DFT results

Q: What does MS2 give for MgLa2CoO6 in R-3 (+1.6% uniaxial strain along [0001])?
A: The net magnetic moment is 0.10 μB/atom.

Task: estimate the hybrid DFT (HSE06) result for Fe3SnSe2 in P63/mmc (on the lattice of Fe3SnTe2).
Answer: net magnetic moment 1.45 μB/atom

Q: What does DFT (r2SCAN) give for orthorhombic NpPt in Cmcm (ε_biax = +3% in the (001) plane)?
A: The net magnetic moment is 2.08 μB/atom.

Task: estimate the r2SCAN+SOC result for tetragonal Co4NiAl3 in P4mm.
Answer: net magnetic moment 0.67 μB/atom

Task: estimate the DFT (PBEsol) result for Pt5Ni2 in I4/mmm (+1.5% uniaxial strain along [110]).
Answer: net magnetic moment 0.21 μB/atom

Q: What does r2SCAN-L give for tetragonal FeCo5Ga2 in I4/mmm (under uniaxial strain of +2% in the [100] direction)?
A: The net magnetic moment is 1.21 μB/atom.

Q: What does DFT (PBEsol) give for orthorhombic Fe2IrZn in Cmmm (parallel magnetic moments)?
A: The net magnetic moment is 1.22 μB/atom.

Q: What does DFT (LDA) give for rhombohedral SrVF6 in R-3m (with the lattice vectors of BaVF6)?
A: The net magnetic moment is 0.12 μB/atom.

Q: What does DD-r2SCANH give for trigonal SrMnTeO6 in P312?
A: The net magnetic moment is 0.33 μB/atom.

Q: What does HISS give for tetragonal CuCoC4N4Se4 in I-4?
A: The net magnetic moment is 0.29 μB/atom.

Q: What does DFT (PBEsol) give for monoclinic Mo6MnFeAl4C4 in Cm (under uniaxial strain of +2.4% in the [010] direction)?
A: The net magnetic moment is 0.14 μB/atom.

Q: What does DFT (PBEsol) give for rhombohedral NbMoF6 in R-3 (with the lattice vectors of VMoF6)?
A: The net magnetic moment is 0.12 μB/atom.